Computed values

Within SevenNet-l3i5 (machine-learned potential), tetragonal YTaO4 (yttrium orthotantalate) in P-4m2 is found to have a lowest zone-center optical phonon frequency (negative if imaginary) of -172.3 cm-1.
orthorhombic calcium dichloride in Pnnm was studied in PBEsol (remark: doubtful: the cell may not be fully relaxed), where its lowest zone-center optical phonon frequency (negative if imaginary) equals 16.71 cm-1.